Calculated properties

Ta5Ge3 in I4/mcm, r2SCAN structure
functional: HSE06 + Boltzmann transport with a constant mean free path
remark: not checked against measurements
transverse orbital magnetoresistance Δρ/ρ (averaged over three axes, with field times mean free path at 100 T nm): 5.0 %
transverse orbital magnetoresistance Δρ/ρ (averaged over three axes, with field times mean free path at 1000 T nm): 89 %
longitudinal orbital magnetoresistance Δρ/ρ (averaged over three axes, with field times mean free path at 100 T nm): 2.6 %
longitudinal orbital magnetoresistance Δρ/ρ (averaged over three axes, with field times mean free path at 1000 T nm): 38 %

Sr3Au2 in R-3, r2SCAN structure
functional: HSE06
ballistic conductance per area (across the (0001) plane): 0.261 ×10¹⁵ S/m²
ballistic conductance per area (across the (10-10) plane): 0.198 ×10¹⁵ S/m²
ballistic conductance per area (across the (11-20) plane): 0.200 ×10¹⁵ S/m²
ballistic conductance per area (across the (10-11) plane): 0.210 ×10¹⁵ S/m²

shorted parallel-plate capacitor made of (0001)-oriented WZ AlN and (101)-oriented, oxygen-terminated IrO2 electrodes, 8 cation planes thick, rutile IrO2 strained to fit the film, single domain, planes counted from the interface that the polarization points away from
functional: r²SCAN+rVV10
remark: not checked against measurements; an electrode reconstructed; an interface reacted
density of states at the Fermi level in cation plane 7: 0.0026 per eV per cation
density of states at the Fermi level in cation plane 8: 0.0081 per eV per cation

p(2×2) asymmetric-dimer reconstruction of clean Si(100), surface Si atom (bonded to 3 Si, and to Cl of the adsorbate; 0.4 Å below the adsorbate-free surface's top heavy atom; one of 3 alike) beside reacted GaCl3 (split into Ga (on Si) and 3 × Cl (on Si)), coverage 0.85 per nm²
functional: r²SCAN+rVV10
remark: other products may be lower
shortest bond length Si-Si: 2.34 Å
longest bond length Si-Si: 2.41 Å
bond length Si-Cl (to the adsorbate): 2.12 Å

uncovered (0001) face of ruthenium, C atom (bonded to H and 2 N, and to Ru of the surface; one of 2 alike) of intact adsorbed 1,2,4-triazole, coverage 0.99 per nm²
functional: r²SCAN ΔSCF on r²SCAN+rVV10 geometries
remark: its lab check passed, but had no case like this
core-level C 1s binding energy (from the Fermi level, calibrated to one measured line): 285.77 eV

C on Si's site with added H near the interface of HfO2/SiO2 on Si0.75Ge0.25(001) strained to Si, 3.1 Å into the Si0.75Ge0.25 from interface 1, the upper (001) face of Si0.75Ge0.25 against SiO2
functional: HSE06
remark: one site in one model; not checked against measurements
binding energy (positive if bound) relative to a free H atom (charge 0 before and after): 2.09 eV
binding energy (positive if bound) relative to a free H atom (Fermi level at the VBM of Si0.75Ge0.25): 2.09 eV
binding energy (positive if bound) relative to a free H atom (Fermi level at mid-gap of Si0.75Ge0.25): 2.09 eV
binding energy (positive if bound) relative to a free H atom (Fermi level at the CBM of Si0.75Ge0.25): 2.32 eV

amorphous oxide with a metal composition of In:Ga:Zn = 5:1:3, O atom (neighbours Zn at 1.94 Å (which has 4 O), In at 2.16 Å (6 O), In at 2.17 Å (6 O), In at 2.23 Å (6 O)), defect-free, quenched sample 4
functional: HSE06 ΔSCF on r²SCAN geometries
remark: not checked against measurements; a learned potential made the glass
core-level O 1s binding-energy shift (relative to its element's mean in the defect-free film): 0.05 eV

GaAs in F-43m, antiphase boundary on (110), after sliding sideways from the ideal structure, under 2% tensile biaxial strain in the plane, repeated every 30 Å
functional: TASK on r²SCAN geometries
remark: not checked against measurements
computed band gap narrowing: 0.309 eV
valence band edge relative to the perfect crystal's: 0.293 eV
conduction band edge relative to the perfect crystal's: -0.016 eV